Simulation summary

| crystal | space group | functional | result |
|---|---|---|---|
| Ba2 Cu3 O8 Pb2 Y1 | P222$_{1}$ | r²SCAN | distance to the next valence band of its spin 0.00 eV |
| Ga1 La1 Pt1 Si1 | Cmcm | r²SCAN | absorption of a small sphere in water (400 to 700 nm) 19 μm²/μm³; absorption of a small sphere in water (700 to 1350 nm) 6.9 μm²/μm³ |
| Nb3 O10 Sr4 | I4/mmm | r²SCAN | bulk modulus 164 GPa |
| spinel Lu$_{2}$MgSe$_{4}$ | - | r2SCAN+rVV10 | electrons per atom (filled shells, Lu 5d) 1.8; electrons per atom (filled shells, Lu 4f) 14; band centre from the valence band top (filled shells, Lu 4f) -4.12 eV; electrons per atom (filled shells, Se 4p) 4.9; band centre from the valence band top (filled shells, Se 4p) -1.96 eV |
| Cu7P12S9Br7 | P63mc | r2SCAN shifted to the HSE06 gap | refractive index at 589 nm (across c) 2.72; refractive index at 589 nm (along c) 2.47 |
| Pd1 Ta1 Ti2 | P4/mmm | r²SCAN | quadrupole coupling size (Ta) 2052 MHz; highest NQR line (Ta) 440 MHz; field gradient Vzz (Pd) -9.65 ×10²¹ V/m²; field gradient's asymmetry (Pd) 0.00; quadrupole coupling size (Pd) 154 MHz; highest NQR line (Pd) 46.2 MHz |
| Ac1 B2 O6 Sc1 | R$\bar{3}$ | r²SCAN | bulk over shear modulus 2.79; longitudinal sound speed 6.16 km/s; transverse sound speed 3.03 km/s; mean sound speed 3.41 km/s; Debye temperature 440 K; minimum lattice thermal conductivity 1.3 W/(m K) |
| Br6 Ca1 Ga2 | R3 | r2SCAN+rVV10 | formation energy -1.32 eV/atom |
| Sr2Zn5Ga | Cmcm | r²SCAN | elastic constant (C44) 20.2 GPa; elastic constant (C55) 29.7 GPa; elastic constant (C66) 22.5 GPa |
| Cs4 Pb1 Sn1 Zn2 | Amm2 | r²SCAN | distance to the next valence band 0.43 eV |
| Ru1 Sb2 Th1 | P4/nmm | r²SCAN | nearest neighbours (Ru–Sb) 2.66 Å; nearest neighbours (Sb–Sb) 3.14 Å; nearest neighbours (Th–Ru) 3.22 Å |
| MgZn6Al2 | Immm | r²SCAN | electrons per atom (filled shells, Zn 3d) 10; band centre from the Fermi level (filled shells, Zn 3d) -8.04 eV; electrons per atom (filled shells, Al 3p) 3.1; band centre from the Fermi level (filled shells, Al 3p) -4.39 eV |
| Bi1 La3 S6 | R$\bar{3}$ | r2SCAN shifted to the HSE06 gap+SOC | theoretical onset above band gap 0.19 eV; onset of direct absorption at 10 per μm 2.93 eV; direct absorption at 589 nm 0.00 per μm; efficiency of an ideal solar cell 0.5 μm thick by direct absorption 9.5 % |
| At2 Cl2 Fr2 Sn1 | I4/mmm | r2SCAN+rVV10 | field gradient Vzz (Cl) 10.2 ×10²¹ V/m²; field gradient's asymmetry (Cl) 0.18; quadrupole coupling size (Cl) 20.2 MHz; highest NQR line (Cl) 10.2 MHz |
| Ti3O5F | P-1 | r2SCAN+U shifted to the HSE06 gap | refractive index at long wavelengths 2.31; electronic permittivity 5.35; refractive index at 589 nm 2.51; birefringence at long wavelengths 0.290; birefringence at 589 nm 0.569; onset of direct absorption at 1 per μm 1.71 eV |
| Bi1 Ca2 Cs2 Sb1 | P4mm | r2SCAN+rVV10 | formation energy -0.98 eV/atom |